First-principles data

Crystal & Symmetry & Case & Method & d$_{max}$ from F to its first coordination shell [Å] & Average lateral strain [%] \\
\hline
C$_2$H$_8$FN$_4$O$_4$P & Cc & -0.5% uniaxial strain along [001] & HSE06+D3 & 1.572 & 0.051 \\
CCl2F3I & Cmce & -2.4% uniaxial strain along [001] & r2SCAN+D3(BJ) & 1.317 & 0.868 \\